rocksalt KCl
functional: PBEsol
mean clamped-ion dielectric constant: 2.317
long-wavelength refractive index n∞ averaged over polarisation directions: 1.522
optical birefringence (extraordinary minus ordinary): 0.000
observed: electronic permittivity 2.2 (sylvite, above 10^12 Hz), refractive index 1.48 (293 K)